First-principles data

Q: What does r²SCAN+rVV10 give for an N dangling bond (backed by two Ga and one Al) near the interface of Si3N4 on the polar faces of Al0.25Ga0.75N (1.0 Å into the Al0.25Ga0.75N from interface 2, the N face, (000-1), of Al0.25Ga0.75N against Si3N4, total charge 0, reaction: N• + H2 → N-H + H) (remark: one path at one site in one model; the bonds that change differ from those named; the released atom ends up bonded, not free; an end point may not be fully relaxed; not checked against measurements)?
A: The reaction energy from isolated reactants to isolated products is 0.53 eV.

Q: What does HSE give for a dangling bond on a Ga atom back-bonded to two As and one O, near the interface between Al2O3 and GaAs(001) terminated by Ga (0.8 Å into the GaAs from interface 1, the upper cation-terminated (001) face of GaAs against Al2O3, total charge 0, reaction: Ga-H + HF → Ga-F + H2) (remark: one path at one site in one model; not checked against measurements)?
A: The reaction energy from isolated reactants to isolated products is -1.21 eV.

Task: estimate the LC-ωPBE result for a near-interfacial In DB backed by one O and two P in the Al2O3/InP(001) heterostructure (In-terminated substrate) (0.4 Å into the InP from interface 2, the lower cation-terminated (001) face of InP against Al2O3, total charge 0, reaction: In• + H2 → In-H + H) (remark: one path at one site in one model; the released atom ends up bonded, not free; an end point may not be fully relaxed; may include a change elsewhere in the stack; not checked against measurements).
Answer: reaction energy from isolated reactants to isolated products 1.57 eV

Task: estimate the LC-ωPBE result for an interfacial Si dangling bond (O₂Si back-bonds) at the Si(001)/SiO2 interface, structural model 2 (0.9 Å into the amorphous SiO2 from interface 1, total charge 0, reaction: Si• + HF → Si-F + H) (remark: one path at one site in one model; the released atom ends up bonded, not free; an end point may not be fully relaxed; not checked against measurements).
Answer: reaction energy from isolated reactants to isolated products -0.63 eV

Q: What does HSE give for an N dangling bond (backed by two Si) near the interface of Si3N4 on Si(001) (3.3 Å into the amorphous Si3N4 from interface 1, total charge 0, reaction: N• + H2 → N-H + H) (remark: one path at one site in one model; the bonds that change differ from those named; an end point may not be fully relaxed; not checked against measurements)?
A: The reaction energy from isolated reactants to isolated products is 0.02 eV.

Q: What does r²SCAN+rVV10 give for the arsenic dangling bond backed by one indium and two gallium atoms in the vicinity of the Al2O3/In0.5Ga0.5As(110) interface (1.0 Å into the In0.5Ga0.5As from interface 1, the upper (110) face of In0.5Ga0.5As against Al2O3, total charge 0, reaction: As• + H2 → As-H + H) (remark: one path at one site in one model; the released atom ends up bonded, not free; not checked against measurements)?
A: The reaction energy from isolated reactants to isolated products is 2.55 eV.